Calculated properties

Compound & Space group & Functional & Mean atomic volume [A^3/atom] \\
\hline
Ir2TaGa & P4/mmm, No. 123 & r²SCAN & 14.8 \\
Ti4WRu3 & P4/mmm & r²SCAN & 14.8 \\
Cs2BaMnBr6 & Fm-3m, No. 225 & r2SCAN+U+rVV10 & 38.2 \\
Hf3CS3 & P21/m & r²SCAN & 17.7 \\
Fr3ScS3 & C2/m, No. 12 & r2SCAN+rVV10 & 38.5 \\
MgPd4PtAs & P4/mmm & r²SCAN & 15.7 \\
BiKrF7 & P2_1/c, No. 14 & r2SCAN+rVV10 & 16.3 \\
RaTiSi3O9 & P-6c2, No. 188 & r²SCAN & 13.7 \\
Zr4VRu5 & P4/mmm, No. 123 & r²SCAN & 16.6 \\
LaCuSnTeSe2 & Cmcm & r2SCAN+rVV10 & 27.5 \\
Rb2PaU2Se6 & C2/m & r2SCAN+rVV10 & 34.2 \\
Sc2VCo3 & R-3m, No. 166 & r²SCAN & 13.7 \\
Sc4AsSe3 & I4/mmm, No. 139 & r²SCAN & 20.4 \\
Sr3Ni4P4 & Immm, No. 71 & r²SCAN & 17.5 \\
Pd4Sn & Fdd2 & r²SCAN & 16.0 \\
Cs3CePm3S8 & R-3m, No. 166 & r2SCAN+rVV10 & 32.1 \\